formula; space group; functional; remark; result
Rb₂VCl₅; Fmm2, no. 42; r2SCAN+U+rVV10; -; mean V spin moment together with the spin it induces in its surroundings 2 μB
Rb₃NiO₂; P4₁2₁2, no. 92; r2SCAN meta-GGA; -; mean Ni spin moment together with the spin it induces in its surroundings 1 μB
GdTeBr; Pmmn, no. 59; r2SCAN+rVV10; -; mean Gd spin moment together with the spin it induces in its surroundings 7 μB
K₂UMoO₆; I4/mmm, no. 139; r2SCAN+U; -; mean Mo spin moment together with the spin it induces in its surroundings 2 μB
Ca₃CoN₃; Cmcm, no. 63; r2SCAN meta-GGA; Some of its fitted couplings may be false, so none of these values can be relied on; mean Co spin moment together with the spin it induces in its surroundings 2 μB
Cu₂OF₂; Ibam, no. 72; r2SCAN+U; -; mean Cu spin moment together with the spin it induces in its surroundings 1 μB
Mn₂TeS₆; C2/m, no. 12; r2SCAN+rVV10; -; mean Mn spin moment together with the spin it induces in its surroundings 3 μB
Ba₄NbAs₄; P4₂/nmc, no. 137; r2SCAN meta-GGA; -; mean Nb spin moment together with the spin it induces in its surroundings 0.91 μB